DFT results

Crystal	Space group	Theory	Remark	E_f [eV per atom]
BiIn₂LaTe₆ (bismuth indium lanthanum telluride)	Cm, No. 8	r2SCAN+rVV10	doubtful: it includes the strain energy of another functional's geometry	-0.7
La3AlC	Pm-3m	SCAN+rVV10	-	-0.3